Computed values

We ran r2SCAN+rVV10 on a 5-atom Bi cluster on Si(111), with one H on each top Si atom (lowest form found, unreacted with the surface) (remark: this method missed its lab check; rests on an intact structure that is metastable against reacting with the surface) and found that its binding energy per atom relative to isolated adatoms (positive = bound) is 1.77 eV and its adatom detachment energy (one atom, final state an isolated adatom) is 1.32 eV.
When Co_5/TiN(100) (clean surface) (lowest-lying isomer found, unreacted with the support) is calculated with RPBE (remark: the same calculation in r2SCAN+rVV10 missed its lab check), the binding energy per atom relative to isolated adatoms (positive = bound) is 1.20 eV, the adatom detachment energy (one atom, final state an isolated adatom) is 2.09 eV, the formation energy per atom with respect to bulk metal is 1.29 eV, the E_bind per atom, free-atom reference (positive = stable) is 3.06 eV and the reaction energy for dissociation into adsorbed fragments of 3 and 2 atoms is 2.42 eV.
We ran r2SCAN+rVV10 on the Cu6 cluster on a (101)-oriented α-cristobalite SiO₂ substrate with an areal density of 4.9 Si-CH₃/nm² (lowest-lying isomer found, unreacted with the support) (remark: this method missed its lab check) and found that its binding energy per atom relative to isolated adatoms (positive = bound) is 1.80 eV, its adatom detachment energy (one atom, final state an isolated adatom) is 2.63 eV, its formation energy per atom with respect to bulk metal is 1.85 eV, its E_bind per atom, free-atom reference (positive = stable) is 2.28 eV, its reaction energy for dissociation into adsorbed fragments of 4 and 2 atoms is 2.27 eV and its reaction energy for dissociation into adsorbed fragments of 3 and 3 atoms is 3.25 eV.
We ran r2SCAN+rVV10 on an adsorbed zinc cluster of 6 atoms on clean α-Al₂O₃(0001) (lowest-lying isomer found, unreacted with the support) (remark: this method missed its lab check; the flat form isn't level) and found that its binding energy per atom relative to isolated adatoms (positive = bound) is 0.76 eV, its adatom detachment energy (one atom, final state an isolated adatom) is 1.53 eV, its formation energy per atom with respect to bulk metal is 0.55 eV, its E_bind per atom, free-atom reference (positive = stable) is 1.14 eV, its reaction energy for dissociation into adsorbed fragments of 4 and 2 atoms is 2.11 eV and its reaction energy for dissociation into adsorbed fragments of 3 and 3 atoms is 2.35 eV.